Simulation summary

Within PET-OMat-S (machine-learned potential), Ni6In2N (Fm-3m, no. 225) is found to have a K0 of 154 GPa.
rock-salt scandium phosphide (Fm-3m, no. 225) was studied in DFT (LDA), where its K0 equals 110 GPa.
Mg4ZnSe5 (I4/m, no. 87) was studied in DFT (PBEsol), where its K0 equals 67 GPa.
Within DFT (PBEsol), SnHfSi2O8 (C2/m, no. 12) is found to have a K0 of 249 GPa.
Within DFT (PBEsol), SrZnPt2Sn (I-4m2) is found to have a K0 of 100 GPa.
Within DFT (PBEsol), Ag7Cu (Fm-3m, no. 225) is found to have a K0 of 123 GPa.
Sr4Sn2Si3Ge (Cm, no. 8) was studied in PET-OMat-S (machine-learned potential), where its K0 equals 39 GPa.
Within hybrid DFT (HSE06), Hf4CuZn (P4/mmm, no. 123) is found to have a K0 of 115 GPa.
Within DFT (LDA), CaAuAs (P63mc, no. 186) is found to have a K0 of 70 GPa.
Within DFT (PBEsol), CsHg2GaSe4 (I222) is found to have a K0 of 17 GPa.
TiIrRhAl6 (P4mm, no. 99) was studied in PET-OMat-S (machine-learned potential), where its K0 equals 105 GPa.
Mg2Zn2SnWO8 (C2/m, no. 12) was studied in SevenNet-l3i5 (machine-learned potential), where its K0 equals 130 GPa.
RbCdP (P-6m2, no. 187) was studied in PET-OMAD-S (machine-learned potential), where its K0 equals 30 GPa.
Within DFT (PBEsol), AuAlS2 (R-3m) is found to have a K0 of 86 GPa.
Within PET-OMat-S (machine-learned potential), TiCr3Al2 (P4/mmm, no. 123) is found to have a K0 of 96 GPa.
SrCaOTe (P63mc, no. 186) was studied in DFT (PBEsol), where its K0 equals 43 GPa.